First-principles data

Within RPBE//rev-vdW-DF2, the reaction Ir(EtCp)(cod)* → Ir(EtCp)* + cod* on Ir(211) precovered with 7.7 CO per nm² (1.82 nm² cell, cod: 1,5-cyclooctadiene) (remark: the path may rise further; only an estimate, as no saddle converged; the reactant is unbound in this method, so this means little) is found to have an activation barrier from the adsorbed reactant of 4.62 eV.
SiH3CH3* → CH3* + SiH3* on I-precovered, Si-terminated TaSi2(10-12) (6.5 I/nm²) (surface cell area 1.53 nm²) was studied in optB88-vdW//rev-vdW-DF2 (remark: the same calculation in rev-vdW-DF2 missed its lab check on clean surfaces' barriers; the surface itself rearranges; an adsorbed state may be short-lived; the barrier may be far too high, as the path may not begin at the reactant's lowest pose; the search may have missed a lower arrangement of the layer; only an estimate, as no saddle converged), where its activation barrier from the adsorbed reactant equals 2.23 eV.